DFT results

1. cubic perovskite strontium titanium trioxide, lattice fixed to that of BaTiO3: r2SCAN mean distance to the nearest neighbour 2.164 Å, mean distance from the Sr site to its 12 nearest neighbours 2.827 Å
2. In4Se3S in P3m1, (0001) plane strained biaxially by +1.5%, remaining dimensions unchanged: PBE+D3(BJ) mean distance to the nearest neighbour 2.639 Å, shortest distance from Se to its first shell of neighbours 2.659 Å, longest distance from Se to its first shell of neighbours 2.662 Å
3. willemite-II Si3N4 in I-43d, +1.12% shear strain between [001] and [110]: PBE mean distance to the nearest neighbour 1.754 Å, shortest distance from N to its first shell of neighbours 1.752 Å, longest distance from N to its first shell of neighbours 1.760 Å
4. MgZn4O5 in C2/m, -1.5% biaxial strain in the (001) plane, other dimensions held: r2SCAN mean distance to the nearest neighbour 2.095 Å, shortest distance from Zn to its first shell of neighbours 2.102 Å, longest distance from Zn to its first shell of neighbours 2.136 Å
5. Ta3WSi2 in C2, +1.2% shear strain between [001] and [010]: r2SCAN mean distance to the nearest neighbour 2.564 Å, shortest distance from W to its first shell of neighbours 2.549 Å, longest distance from W to its first shell of neighbours 3.309 Å
6. scandium tantalum niobium oxide Sc2TaNbO8 in P2, uniaxial strain ∥ [100]: +2.4%, transverse dimensions constant: PBEsol mean distance to the nearest neighbour 1.959 Å, shortest distance from Ta to its first shell of neighbours 1.910 Å, longest distance from Ta to its first shell of neighbours 2.139 Å
7. Zn2PCl, 2D sheet: PBEsol mean distance to the nearest neighbour 2.325 Å, height between the outermost atoms 3.476 Å, lattice constant a 3.920 Å, mean distance from the Cl site to its 3 nearest neighbours 2.533 Å
8. vanadium aluminium carbide MAX phase in P63/mmc, (0001) plane strained biaxially by +2%, remaining dimensions unchanged: r2SCAN mean distance to the nearest neighbour 2.211 Å, shortest distance from Al to its first shell of neighbours 2.758 Å, longest distance from Al to its first shell of neighbours 2.945 Å